Simulation summary

Crystal & Symmetry & Case & Theory & Remark & Result \\
\hline
Rh & Fm3̄m, No. 225 & phosphorus replacing rhodium at the pure edge (1/2)⟨110⟩ dislocation, b = 1/2⟨110⟩, ξ ∥ ⟨112⟩, (111) glide plane, defect repeated periodically every 9.3 Å along the line & DFT-PBEsol & - & nearest-neighbor distance of P at the dislocation core 2.40 angstrom; net charge of P at the dislocation core from Löwdin population analysis -0.05 e; lowest-energy site to core center distance 4.0 angstrom; Voronoi excess volume of its most favourable core site before segregation -2.3 % \\
SiH₂I₂ adsorbed on (112)-oriented, Si-terminated tetragonal WSi₂ after prior adsorption of 8.0 Cl atoms/nm² & - & slab cell with a surface area of 1.24 nm² & rev-vdW-DF2 & the surface itself rearranges; the layer rearranges into a lower form than its reference; the layer has a lower arrangement that the search missed; may include a further rebuilding of the surface & adsorbate net charge from Bader charge analysis 0.05 e; adsorption-induced work function shift Δφ 0.03 eV; highest harmonic wavenumber of the adsorbate 2197 cm^-1 \\
bare W(100) surface & - & recoil ejection of W from the surface, 25° off-normal (outward) kick at a random open azimuth to the topmost W with 9 W-W bonds to the surface, 13.4 eV, one trajectory, 0.80 nm² cell, 0 K & r²SCAN molecular dynamics & - & height gained by the tungsten atom after 153.09 fs 3.51 angstrom; height gained by the tungsten atom after 194.86 fs 4.00 angstrom; height gained by the tungsten atom after 251.62 fs 4.52 angstrom; height gained by the tungsten atom after 319.02 fs 5.01 angstrom \\
perovskite BaTiO3 with 6 Nd for Ba and 6 Al for Ti in 8 formula units & - & one quasi-random cell, stress-free, space group Ama2, pseudocubic axes a ≤ b ≤ c & DFT-PBEsol & the same calculation in PBEsol on the r2SCAN+rVV10 structure missed its lab check; its symmetry isn't settled; one mode may be slightly unstable & optical dielectric constant along the a axis 5.02; electronic dielectric constant ε∞ along b 5.04; high-frequency dielectric constant along c 5.04 \\
hafnium zirconium oxide (HfZrO₄) & Pc, No. 7 & Sr dopant on a Hf site, spin magnetic moments of 1 and 0 μB in charge states +1 and 0, respectively & HISS & the same atoms are lower as another defect; the host itself traps this carrier about as well; this method missed its lab check & E(+1/0) - E_VBM 1.21 eV; E_CBM - E(+1/0) 5.29 eV \\
indium zinc oxide (amorphous, 1 In per 1 Zn) & - & Zn atom (bonded to 4 O; 3.44 Å from the defect) at an O vacancy holding one H (charge -1; as H on metal; the missing O was bonded to 3 In; nearest metals In at 2.1 Å, In at 2.2 Å, In at 2.3 Å, Zn at 3.1 Å and Zn at 3.2 Å) & DFT-r2SCAN & such values missed their lab check; a learned potential made the glass; it may ionize in a larger cell; metals trap two of the electrons, and in HSE06 such forms are almost never as stable as charge +1 & QCC C_Q for Zn-67 35.4 MHz; electric-field-gradient (EFG) asymmetry η 0.32 \\
(0001) surface of β-Si₃N₄ terminated by NH₂ (6.0 nm⁻²) and NH (6.0 nm⁻²) & - & etch step (*N)ZrF3 + HCl(g) → *NH + ZrClF3(g) (HCl breaking the last Zr-N back bond; once the site has reacted with 2 HF; Zr in place of the reacting Si atom; the site also has a dative bond to *NH2), A_cell = 1.50 nm² & rev-vdW-DF2//r²SCAN+rVV10 & not checked against measurements; a lower adsorbed state, with the proton already passed, may exist & reactant adsorption energy (negative if bound) -0.32 eV \\
C & Fd-3m & As on C's site next to N on C's site, charge +1, spin 1/2, about Cs symmetry, nucleus: C with 4 C at 1.48 to 1.55 Å, 1.48 Å from the atom with the most spin, mean of 2 alike & r²SCAN on HSE06 geometries & - & Voronoi spin population of the atom -0.005 electrons \\
wurtzite AlN & - & Al vacancy adjacent to a Mg dopant on an Al site, charge 0, spin 1, about Cs symmetry, nucleus: N with 3 Al at 1.89 to 1.90 Å, with the most spin & DFT-HSE06 & the ground state is unsure; may be spin-contaminated & Np↑ − Np↓ in the atom's PAW sphere 0.527 electrons \\
rhombohedral AlF₃ & - & Ca dopant on an Al site & r²SCAN with HSE06 band edges + a polaron self-interaction correction & this method missed its lab check on levels & ZPL (e⁻ capture at q = 0) 7.46 eV; reorganization energy for electron capture by the q = 0 defect 2.46 eV; mean energy of the phonons coupled to electron capture by a center of charge 0 69 meV; lower bound to the Huang-Rhys S factor for electron capture at a centre in charge state 0 35.5; classical electron capture barrier ΔEb (initial charge 0) 2.53 eV; emission linewidth at 300 K for electron capture by the 0 charge state 1.04 eV \\
baddeleyite-type HfO₂ & - & W dopant on a Hf site adjacent to a Sr dopant on a Hf site, charge +1, spin 1/2, about C1 symmetry, nucleus: W with 7 O at 1.80 to 2.24 Å, part of the defect, 3.87 Å from the atom with the most spin & DFT-HSE06 & transition-metal guests' couplings missed their lab check; this charge is never the stable one; the isotropic part lacks core polarization; in a test radical the isotropic part was over 25% off the all-electron value & anisotropic ¹⁸³W hyperfine coupling constant b (A∥ = a + 2b) 0.04 MHz \\
PF₃* → PF₂* + F* on Pt(111) & - & - & optB88-vdW//rev-vdW-DF2 & the same calculation in rev-vdW-DF2 missed its lab check & activation energy from the adsorbed reactant 1.37 eV; Ea,app (from the gas-phase reactant) -0.34 eV \\